Simulation summary

We ran HSE06 on interstitial H atom in the vicinity of the a-La2O3/a-SiO2 interface (4.2 Å into the amorphous SiO2 from interface 1, bonded to 1 O at charge +1, bonded to 1 Si at charge -1) (remark: one site in one model; shallow levels aren't counted; its depth differs with its charge) and found that its stable charge state q at EF = EV (amorphous La2O3) is 1 e and its charge state of lowest formation energy at the conduction band minimum of amorphous La2O3 is -1 e.

When near-interface oxygen vacancy in a-La2O3/a-HfO2 (5.4 Å into the amorphous HfO2 from interface 1, at a site bonded to 3 Hf) is calculated with TASK (remark: one site in one model; shallow levels aren't counted; a lower structure may be missing), the stable charge state q at EF = EV (amorphous La2O3) is 2 e and the charge state of lowest formation energy at the conduction band minimum of amorphous La2O3 is -2 e.